* interstitial H near the interface of Si3N4 on Si(111), 3.1 Å into the amorphous Si3N4 from interface 2, bonded to 2 Si at charge +1, bonded to 1 Si at charge -1, Fermi level at the VBM of Si, against H2 molecules: HISS (remark: one site in one model; the H stays a proton, with its electrons on the stack's own atoms; not converged with the cell's size; not checked against measurements) E_f (q = 0) -0.82 eV
* O interstitial in an amorphous Ga-Zn mixed oxide (Ga:Zn = 1:2 by moles of metal), at a site where it rests at charge 0 as a peroxide ion, with O bonded to Ga at 1.97 Å, Zn at 2.29 Å, and O bonded to Zn at 2.05 Å, Ga at 2.11 Å, Zn at 2.21 Å, Fermi level at the conduction band minimum, against ½O2: r2SCAN (remark: a learned potential made the glass; not checked against measurements, and a related check on crystals missed; one site in one model) E_f (q = 0) 0.37 eV, E_f (q = -2) -1.37 eV
* Ir(CH2CHCHCH2)Cp adsorbed on Ir(211) precovered with 7.7 NH per nm², 1.82 nm² cell: r2SCAN+rVV10//rev-vdW-DF2 (remark: the same calculation in rev-vdW-DF2 missed its lab check on clean surfaces) formation energy (against Ir(CH2CHCHCH2)Cp(g)) -2.48 eV, coverage-induced change in adsorption energy from the clean surface (positive if weaker) 2.63 eV
* interstitial Cl in amorphous In-Ga-Zn oxide (In:Ga:Zn = 2:3:1), at a site where it rests at charge -1 as a chloride ion, with Cl bonded to In at 2.55 Å, In at 2.76 Å, Fermi level at the conduction band minimum, against ½Cl2: DD-PBE0 (remark: a learned potential made the glass; not checked against measurements; one site in one model; includes a lasting rearrangement of the glass) E_f (q = -1) -1.03 eV
* interstitial H near the interface of GeO2 on Ge(111), 6.2 Å into the Ge from interface 1, bonded to 2 Ge at charge +1, bonded to 1 Ge at charge -1, Fermi level at the VBM of Ge, against H2 molecules: HSE06 (remark: one site in one model; not checked against measurements) E_f (q = +1) 1.23 eV, E_f (q = 0) 1.74 eV, E_f (q = -1) 1.86 eV
* CH2C(O)CHCO* on Rh(100): RPBE//rev-vdW-DF2 (remark: the same calculation in rev-vdW-DF2 missed its lab check) ΔEf (vs. CH4(g), H2O(g), H2(g)) 5.76 eV
* interstitial O atom in the vicinity of the a-Al2O3/a-SiO2 interface, 0.5 Å into the amorphous Al2O3 from interface 2, bonded to 1 O + 1 Si at charge +1, bonded to 1 Al + 1 Si at charge -2, Fermi level at the VBM of amorphous Al2O3, against O2 molecules: r2SCAN (remark: one site in one model; not converged with the cell's size; not checked against measurements) E_f (q = +1) 0.87 eV
* OOH adsorbed on Ru(0001) precovered with 1.9 chd per nm², 1.59 nm² cell, chd: 1,3-cyclohexadiene: optB88-vdW//rev-vdW-DF2 (remark: the same calculation in rev-vdW-DF2 missed its lab check on clean surfaces; an adsorbed state may be short-lived) formation energy relative to H2O(g) and H2(g) 2.64 eV
* Hf(cyclo[CCHCHCHCH])(N(CH3)2)3 adsorbed on Hf/N-terminated HfN(100): optB88-vdW//rev-vdW-DF2 (remark: the same calculation in rev-vdW-DF2 missed its lab check; an adsorbate's ring lies on the surface, and has nearly left its metal) reaction energy to form it from solid hafnium and gaseous CH4, NH3 and H2 5.16 eV
* atomic N adsorbed on Si-terminated NbSi2(10-12) precovered with 15.6 Si per nm², 1.53 nm² cell: rev-vdW-DF2 (remark: this method missed its lab check on clean surfaces; the surface itself rearranges; the layer rearranges into a lower form than its reference; the layer has a lower arrangement that the search missed; the layer is metastable) formation energy relative to NH3(g) and H2(g) -0.18 eV, coverage-induced change in adsorption energy from the clean surface (positive if weaker) 0.22 eV
* one F atom replacing one O atom in amorphous Ga-Zn oxide (Ga:Zn atomic ratio 5:1), at an O site originally bonded to Ga at 1.85 Å, Ga at 1.86 Å, Ga at 1.96 Å, Fermi level at the conduction band minimum, against ½F2 and ½O2: HSE06 (remark: a learned potential made the glass; not checked against measurements; one site in one model; may include the glass's own relaxation; includes a lasting rearrangement of the glass) E_f (q = +1) -0.14 eV
* Pt(CH2)(CH3)2Cp adsorbed on Pt(111): r2SCAN+rVV10//rev-vdW-DF2 (remark: the same calculation in rev-vdW-DF2 missed its lab check; an adsorbate's ring lies on the surface, and has nearly left its metal; some starts fell apart, so it may be short-lived) formation energy w.r.t. Pt(s) + CH4(g) + H2(g) 7.27 eV
* a C vacancy near the interface of SiO2 on the polar faces of 4H-SiC (model 3), 0.7 Å into the 4H-SiC from interface 2, the C face, (000-1), of 4H-SiC against SiO2, at a site bonded to 4 Si, Fermi level at the VBM of 4H-SiC, against graphite: HSE06 (remark: one site in one model; the defect moves or rebonds away from this site; includes a wider rearrangement of the stack; not checked against measurements) E_f (q = 0) 2.07 eV
* atomic Al adsorbed on Al/Ir-terminated IrAl(110) precovered with 3.9 Al per nm², 1.02 nm² cell: rev-vdW-DF2 (remark: this method missed its lab check on clean surfaces) ΔEf (reference: Al(s)) -0.22 eV, coverage-induced change in adsorption energy from the clean surface (positive if weaker) 0.66 eV
* CH2C on the Al-terminated (100) surface of NiAl: optB88-vdW//rev-vdW-DF2 (remark: the same calculation in rev-vdW-DF2 missed its lab check) formation energy relative to CH4(g) and H2(g) 1.88 eV
* CH3C(CH2)NCHCH on the Ni/Si-terminated NiSi(010) surface (b < a < c setting): RPBE//rev-vdW-DF2 (remark: the same calculation in rev-vdW-DF2 missed its lab check) ΔEf (vs. CH4(g), NH3(g), H2(g)) 5.80 eV
* interstitial O atom in the vicinity of the a-ZrO2/a-Al2O3 interface, 5.3 Å into the amorphous ZrO2 from interface 1, bonded to 1 O + 2 Zr at charge +2, bonded to 3 Zr at charge -2, Fermi level at the VBM of amorphous ZrO2, against O2 molecules: r2SCAN (remark: one site in one model; the defect moves or rebonds away from this site; not checked against measurements) E_f (q = +2) -0.15 eV
* an O vacancy near the interface of amorphous SiO2 on β-Ga2O3(010), 4.3 Å into the amorphous SiO2 from interface 1, at a site bonded to 2 Si, Fermi level at the VBM of β-Ga2O3, against O2 molecules: HSE06 (remark: one site in one model; not checked against measurements) E_f (q = +1) 3.73 eV, E_f (q = 0) 5.01 eV
* Zr(cyclo[C(CH2)CHCHCHCH]) adsorbed on Al-terminated D023-ZrAl3(110): optB88-vdW//rev-vdW-DF2 (remark: the same calculation in rev-vdW-DF2 missed its lab check) formation energy w.r.t. Zr(s) + CH4(g) + H2(g) 4.42 eV
* O_i in a-In-Ga-Zn-O (In:Ga:Zn = 2:1:2), at a site where it rests at charge 0 as a peroxide ion, with O bonded to Ga at 1.97 Å, In at 2.24 Å, and O bonded to Zn at 1.98 Å, Zn at 2.00 Å, Zn at 2.43 Å, Fermi level at the conduction band minimum, against ½O2: HISS (remark: a learned potential made the glass; not checked against measurements, and a related check on crystals missed; one site in one model; includes a lasting rearrangement of the glass) E_f (q = 0) 0.81 eV
* NiN adsorbed on Al-terminated Ni2Al3(10-11): r2SCAN+rVV10//rev-vdW-DF2 (remark: the same calculation in rev-vdW-DF2 missed its lab check) formation energy w.r.t. Ni(s) + NH3(g) + H2(g) 0.63 eV
* O vacancy near the interface of SiO2 on relaxed Si0.25Ge0.75(001), 1.5 Å into the amorphous SiO2 from interface 1, at a site bonded to 2 Si, Fermi level at the VBM of Si0.25Ge0.75, against O2 molecules: r2SCAN (remark: one site in one model; not checked against measurements) E_f (q = +1) 6.77 eV, E_f (q = 0) 4.73 eV
* F on O's site in amorphous In-Ga oxide (In:Ga = 3:1), at an O site originally bonded to Ga at 1.95 Å, In at 2.14 Å, In at 2.26 Å, In at 2.45 Å, Fermi level at the conduction band minimum, against ½F2 and ½O2: HISS (remark: a learned potential made the glass; not checked against measurements; one site in one model; includes a lasting rearrangement of the glass) E_f (q = +1) -0.83 eV
* atomic N coadsorbed with 14.4 preadsorbed NH per nm² on Mo(321), 1.11 nm² cell: r2SCAN+rVV10//rev-vdW-DF2 (remark: the same calculation in rev-vdW-DF2 missed its lab check on clean surfaces; the layer rearranges into a higher form than its reference, and a lower one may exist; the search may have missed a lower arrangement of the layer) formation energy relative to NH3(g) and H2(g) -0.09 eV, coverage-induced change in adsorption energy from the clean surface (positive if weaker) 0.77 eV